DFT results

## Rh (Fm-3m), neutral Rh vacancy
optB86b-vdW on r2SCAN geometries results
remark: not checked against measurements
E_form: 2.04 eV

## ZrO2, tetragonal, S.G. P42/nmc, cation sites 6.25% La and 6.25% V, stress-free, one quasi-random Zr28La2V2O64 cell
r2SCAN results
remark: not checked against measurements; the tetragonal cell is distorted, and is tetragonal only on average
ε∞ (mean): 5.10

## the gas-phase dissociation GaH(OiPr) → Ga(OiPr) + H
PBE0-D3(BJ)//ωB97X-D3(BJ) results
remark: not checked against measurements
0 K bond dissociation energy: 1.04 eV

## Pt2Si (I4/mmm), Pt on Si's site paired with one Si vacancy
RPBE results
remark: the same calculation in r2SCAN missed its lab check on diffusion in compounds; a lower path may exist
basal-plane migration energy: 2.13 eV
basal-plane diffusion activation energy Q, E_f + Em, stoichiometric composition at 300 °C: 5.91 eV
migration barrier along c: 2.33 eV
Q∥c (formation plus migration), stoichiometric crystal at 300 °C: 6.12 eV